Computed values

DD-RSH-CAM gives arsenic-site bromine in zinc-blende gallium(III) arsenide a r$_{min}$(Br–Ga), charge state q = +2 of 2.70 Å, a displacement of Br from the lattice site in charge state +2 of 0.06 Å, a r$_{min}$(Br–Ga), charge state q = 0 of 2.52 Å and a displacement of Br from the lattice site in charge state 0 of 0.84 Å.